Calculated properties

Pt₃Pd₃Nb₂ (No. 47) by DFT-HSE06 → density of states within about 0.2 eV of the Fermi level 0.312 states/eV per atom
Ag₂Te₂Se (No. 12) by HSE03 → density of states within about 0.2 eV of the Fermi level 0.428 states/eV per atom
RuPt6Ag3 (P3m1) by HSE12 → density of states within about 0.2 eV of the Fermi level 0.551 states/eV per atom
Ru₃WZr₂Si₃ (No. 38) by DFT-r2SCAN → density of states within about 0.2 eV of the Fermi level 0.542 states/eV per atom
CuZr₂As₂ (No. 194) by MS-PBEl → density of states within about 0.2 eV of the Fermi level 0.519 states/eV per atom
T′-phase lanthanum cuprate, [001]–[110] shear strain: +3.6% by DFT-PBEsol → density of states within about 0.2 eV of the Fermi level 0.146 states/eV per atom, energy relative to the unstrained cell 2.691 meV/atom, shear stress 1.708 GPa
Y₃AsS (No. 11), constrained to the Sc₃AsS lattice by DFT-r2SCAN → density of states within about 0.2 eV of the Fermi level 0.657 states/eV per atom
WVGe₄ (No. 12), (100) in-plane biaxial strain of -1.6% by DFT-PBEsol → density of states within about 0.2 eV of the Fermi level 0.367 states/eV per atom, energy relative to the unstrained cell 9.199 meV/atom, mean in-plane stress, positive in tension -6.350 GPa
TaSiGe (No. 151), -0.8% [0001] uniaxial strain by DFT-PBEsol → density of states within about 0.2 eV of the Fermi level 0.347 states/eV per atom, energy relative to the unstrained cell 1.301 meV/atom, uniaxial stress, positive in tension -3.557 GPa
Nb₄P₅ (No. 87), (001) in-plane biaxial strain of +1% by DFT-r2SCAN → density of states within about 0.2 eV of the Fermi level 0.500 states/eV per atom
SnNiTh₂N₂As₂ (No. 115) by BEEF-vdW → density of states within about 0.2 eV of the Fermi level 0.214 states/eV per atom
NbSrF₆ (No. 225), -3.6% [110] uniaxial strain by MS2 → density of states within about 0.2 eV of the Fermi level 1.666 states/eV per atom, energy relative to the unstrained cell 1.649 meV/atom, uniaxial stress, positive in tension -0.656 GPa